Compound & Case & Theory & Remark & Segregation energy from the film's middle (negative if favorable) [eV per Hf] \\
\hline
isolated TiO2(101) slab of 6 cation layers cleaved from bulk anatase (I41/amd) & 2×1 lateral cell (39 Å²), no adsorbates, 1 substitutional Hf at Ti sites, dopants in cation layer 1 from the surface & r2SCAN+rVV10 & this method missed its lab check & -0.052 \\